Co1 Cu2 F6 [Cc], calculated at 300 K by r2SCAN+U → κ_L along a 1.5 W/(m K), κ_ph ∥ b 1.4 W/(m K), c-axis lattice thermal conductivity 0.98 W/(m K)
rhombohedral perovskite LaAlO₃, Hf_Al-Hf_Al complex by PBE0 (remark: the host may rearrange around Hf_Al–Hf_Al(0)) → charge-state transition level (+2/0) referenced to the VBM 5.29 eV
Al2 Co1 Ir2 Mn1 V2 [P4̄m2] by r2SCAN meta-GGA → elastic anisotropy index Aᵁ 1.6
Mg1 O6 Ta2 [P4₂/mnm], W_Ta defect, Δμ at the growth limit of lowest defect ΔH_f by r2SCAN with HSE06 band edges → formation energy E_f of the defect with charge +1 for a Fermi level at the top of the valence band -2.74 eV, formation energy E_f of the defect with charge 0 for a Fermi level at the top of the valence band 0.67 eV, formation energy E_f of the defect with charge -1 for a Fermi level at the top of the valence band 4.52 eV, formation energy E_f of the defect with charge -2 for a Fermi level at the top of the valence band 8.50 eV, formation energy E_f of the defect with charge -3 for a Fermi level at the top of the valence band 12.88 eV
ordered Sr₀.₂₅Ca₀.₇₅HfO₃ [Pm], Li_Sr defect by DD-RSH-CAM → charge-state transition level (0/-1) referenced to the VBM 1.79 eV, charge-state transition level (0/-1) under the CBM 5.73 eV
Bi1 Ga2 S4 [P4/nnc] by r2SCAN + SOC → intrinsic a-axis thermopower at 900 K 396 μV/K, undoped thermopower at 900 K with ∇T along c 298 μV/K
Rb2 Rh1 Se2 [Immm] by r2SCAN+rVV10 shifted to the HSE06 gap → index of refraction n for 589 nm light 1.60
Ir2 La3 Zn3 [Cmcm], Ir-193 Moessbauer spectrometry by r2SCAN meta-GGA → ΔE_Q(Ir) -3.56 mm/s, electric field gradient V_zz at Ir -21.4 ×10²¹ V/m², electric field gradient asymmetry η at the iridium nucleus 0.71
Cu2HgSiTe3S [Cm], S vacancy by DD-RSH-CAM (remark: further charges may be stable) → charge-state transition level (0/-2) referenced to the VBM 0.81 eV, charge-state transition level (0/-2) under the CBM 0.16 eV
Ca2 Co1 Ir3 [R3̄m] by r2SCAN meta-GGA → electric field gradient V_zz at Ir -20.4 ×10²¹ V/m², electric field gradient asymmetry η at the iridium nucleus 0.52, size of the Ir NMR quadrupolar coupling C_Q 402 MHz, highest zero-field quadrupole resonance frequency of the Ir nuclei 210 MHz
Cr1 Ge1 O6 Pt1 [P4₂nm] by r2SCAN + SOC → magnetocrystalline anisotropy constant -0.27 MJ/m³, magnetic anisotropy energy (MAE) -0.15 meV per magnetic atom
Bi1 Se3 Si1 [R3̄], Cl_Se defect by DD-RSH-CAM → charge-state transition level (+1/-1) referenced to the VBM 0.84 eV, charge-state transition level (+1/-1) under the CBM 0.56 eV